formula & space group & method & permittivity at 633 nm (ε1) & permittivity at 633 nm (ε2) \\
\hline
tetragonal Sc₄TaRh₅ & P4/mmm & DFT-r2SCAN & -3.9 & 11 \\
tetragonal LaNiRhSnAs & P4/nmm & DFT-r2SCAN & 0.18 & 12 \\
CaLaRhCu & Amm2 & DFT-r2SCAN & -1.9 & 19 \\
Sc2AlSi2 & P4/mbm & DFT-r2SCAN & 10 & 22 \\
hexagonal Hf₂AlB₆ & P6/mmm & DFT-r2SCAN & 5.4 & 18 \\
monoclinic NiPtZn₃ & C2/c & DFT-r2SCAN & -5.1 & 17 \\
orthorhombic VRhAu & Cmcm & DFT-r2SCAN & 1.6 & 37 \\
cubic RbTl₄F₁₂ & Im3̄m & DFT-r2SCAN & 0.59 & 0.12 \\
monoclinic Co₂PdSe₄ & C2/m & DFT-r2SCAN & -2.2 & 18 \\
tetragonal YbFe₂P₂ & I4/mmm & DFT-r2SCAN & 3.0 & 16 \\
tetragonal Sc₂TaFe & P4mm & DFT-r2SCAN & -0.79 & 16 \\
CuZnSe2 & Pmn21 & DFT-r2SCAN & -0.40 & 1.6 \\
Sr2Ni5Sn4 & C2/m & DFT-r2SCAN & -3.8 & 12 \\
HfZnGaAl & Pmmm & DFT-r2SCAN & 12 & 20 \\
Sr4Ga3Al & Pmm2 & DFT-r2SCAN & -0.12 & 11 \\
tetragonal MgCu₄Al₃ & P4/mmm & DFT-r2SCAN & -12 & 39 \\